DFT results

| compound | symmetry | method | result |
|---|---|---|---|
| SrCu(TeO3)2 | C2/c | r²SCAN shifted to the HSE06 gap | RI at 589 nm (vibration direction 39° from a) 1.83; refractive index n for 589 nm light polarised at 39° to the c axis 1.97; refractive index for 589 nm light polarised parallel to the b-axis 1.99 |
| potassium barium ruthenium oxide K₃Ba₂RuO₆ | C2/m, monoclinic | r²SCAN shifted to the HSE06 gap | refractive index (589 nm, nearly ⊥ ab plane) 2.03; RI at 589 nm (vibration direction 8° from a) 2.12; refractive index for 589 nm light polarised parallel to the b-axis 2.13 |
| thallium neptunium bromide TlNpBr₄ | C2/c, monoclinic | r²SCAN+rVV10 shifted to the HSE06 gap | refractive index n for 589 nm light polarised at 14° to the c axis 1.95; RI at 589 nm (vibration direction 39° from a) 2.05; refractive index for 589 nm light polarised parallel to the b-axis 2.08 |
| barium hexahydroxocuprate(II) (Ba₂Cu(OH)₆) | P2₁/c, monoclinic | r²SCAN shifted to the HSE06 gap | RI at 589 nm (vibration direction 13° from a) 1.69; refractive index for 589 nm light polarised parallel to the b-axis 1.70; refractive index n for 589 nm light polarised at 21° to the c axis 1.72 |